Simulation summary

According to DFT (PBE), ScPb2NbO6 (Pmm2) (+1.5% shear strain between [010] and [001]) (remark: doubtful: the cells may differ in a second way, such as a distortion that only some of them made, so their differences needn't come from the stated change) has an elastic strain energy of -0.039 meV atom⁻¹ and a τ of 0.407 GPa.